Computed values

Q: What does HSE give for MnBi2Se4(001) surface (space group C2/m, monoclinic) (top layer Se, then Bi, from the bulk band edges)?
A: The E_vac − E_CBM is 3.72 eV.